Calculations on an isolated pair of neutral Cd and Sn atoms (lowest electronic state found, spin-unrestricted) with scalar-relativistic ωB97M-V (remark: unlike r2SCAN's) yield a net number of unpaired spins (0.5 Å apart) of 2.
With scalar-relativistic r2SCAN, we obtain for the Re–Au pair (neutral atoms, isolated) (spin-polarized (unrestricted), lowest state found) a net number of unpaired spins (1.6 Å apart) of 4, a net number of unpaired spins (1.8 Å apart) of 4, a net number of unpaired spins (2 Å apart) of 6, a net number of unpaired spins (2.2 Å apart) of 6 and a net number of unpaired spins (2.4 Å apart) of 6.
With scalar-relativistic r2SCAN, we obtain for a pair of neutral Cr atoms in vacuum (spin-polarized (unrestricted), lowest state found) a net number of unpaired spins (1.1 Å apart) of 0.00, a net number of unpaired spins (1.2 Å apart) of 0.00 and a net number of unpaired spins (1.3 Å apart) of 0.00.
With scalar-relativistic r2SCAN, we obtain for the Ga–Ag pair (neutral atoms, isolated) (spin-polarized (unrestricted), lowest state found) a net number of unpaired spins (0.3 Å apart) of 2, a net number of unpaired spins (0.35 Å apart) of 0.00, a net number of unpaired spins (0.4 Å apart) of 0.00, a net number of unpaired spins (0.45 Å apart) of 0.00, a net number of unpaired spins (0.5 Å apart) of 2 and a net number of unpaired spins (0.6 Å apart) of 2.
Calculations on the N–Ti pair (neutral atoms, isolated) (spin-polarized (unrestricted), lowest state found) with scalar-relativistic r2SCAN yield a net number of unpaired spins (0.35 Å apart) of 1, a net number of unpaired spins (0.4 Å apart) of 1, a net number of unpaired spins (0.45 Å apart) of 3, a net number of unpaired spins (0.5 Å apart) of 3, a net number of unpaired spins (0.6 Å apart) of 3 and a net number of unpaired spins (0.7 Å apart) of 3.
Calculations on the Tc–Hg pair (neutral atoms, isolated) (spin-polarized (unrestricted), lowest state found) with scalar-relativistic LDA (remark: unlike r2SCAN's) yield a net number of unpaired spins (0.8 Å apart) of 1 and a net number of unpaired spins (2 Å apart) of 3.
Calculations on the O–K pair (neutral atoms, isolated) (spin-polarized (unrestricted), lowest state found) with scalar-relativistic CCSD(T) (remark: unlike r2SCAN's) yield a net number of unpaired spins (0.15 Å apart) of 1, a net number of unpaired spins (0.2 Å apart) of 1, a net number of unpaired spins (0.25 Å apart) of 1 and a net number of unpaired spins (0.3 Å apart) of 1.
With scalar-relativistic LDA, we obtain for the He–Cd pair (neutral atoms, isolated) (spin-polarized (unrestricted), lowest state found) (remark: unlike r2SCAN's) a net number of unpaired spins (0.3 Å apart) of 0.00.
Calculations on the Fe–Sb pair (neutral atoms, isolated) (spin-polarized (unrestricted), lowest state found) with scalar-relativistic Hartree-Fock (remark: unlike r2SCAN's) yield a net number of unpaired spins (1 Å apart) of 1, a net number of unpaired spins (1.2 Å apart) of 5, a net number of unpaired spins (1.3 Å apart) of 5, a net number of unpaired spins (1.4 Å apart) of 5, a net number of unpaired spins (1.5 Å apart) of 5 and a net number of unpaired spins (1.6 Å apart) of 5.
With scalar-relativistic LDA, we obtain for the Si–In pair (neutral atoms, isolated) (spin-polarized (unrestricted), lowest state found) (remark: unlike r2SCAN's) a net number of unpaired spins (2 Å apart) of 1.
With scalar-relativistic CCSD(T), we obtain for the He–Xe pair (neutral atoms, isolated) (spin-polarized (unrestricted), lowest state found) (remark: unlike r2SCAN's) a net number of unpaired spins (0.45 Å apart) of 2.
With scalar-relativistic r2SCAN, we obtain for the C–Y pair (neutral atoms, isolated) (spin-polarized (unrestricted), lowest state found) a net number of unpaired spins (0.4 Å apart) of 1, a net number of unpaired spins (0.45 Å apart) of 1, a net number of unpaired spins (0.5 Å apart) of 1, a net number of unpaired spins (0.6 Å apart) of 1, a net number of unpaired spins (0.7 Å apart) of 1 and a net number of unpaired spins (0.8 Å apart) of 1.
Calculations on the K–Y pair (neutral atoms, isolated) (spin-polarized (unrestricted), lowest state found) with scalar-relativistic MP2 (remark: unlike r2SCAN's) yield a net number of unpaired spins (0.6 Å apart) of 0.00, a net number of unpaired spins (0.9 Å apart) of 0.00, a net number of unpaired spins (1 Å apart) of 0.00, a net number of unpaired spins (1.2 Å apart) of 2 and a net number of unpaired spins (1.3 Å apart) of 2.
With scalar-relativistic r2SCAN, we obtain for the Na–Sr pair (neutral atoms, isolated) (spin-polarized (unrestricted), lowest state found) a net number of unpaired spins (1.8 Å apart) of 1, a net number of unpaired spins (2 Å apart) of 1, a net number of unpaired spins (2.2 Å apart) of 1, a net number of unpaired spins (2.4 Å apart) of 1, a net number of unpaired spins (2.6 Å apart) of 1 and a net number of unpaired spins (2.8 Å apart) of 1.
With scalar-relativistic CCSD(T), we obtain for the B–Mn pair (neutral atoms, isolated) (spin-polarized (unrestricted), lowest state found) (remark: unlike r2SCAN's) a net number of unpaired spins (0.6 Å apart) of 0.00.
Calculations on the Cr–As pair (neutral atoms, isolated) (spin-polarized (unrestricted), lowest state found) with scalar-relativistic r2SCAN yield a net number of unpaired spins (0.6 Å apart) of 1, a net number of unpaired spins (0.7 Å apart) of 1, a net number of unpaired spins (0.8 Å apart) of 1, a net number of unpaired spins (0.9 Å apart) of 1, a net number of unpaired spins (1 Å apart) of 1 and a net number of unpaired spins (1.2 Å apart) of 5.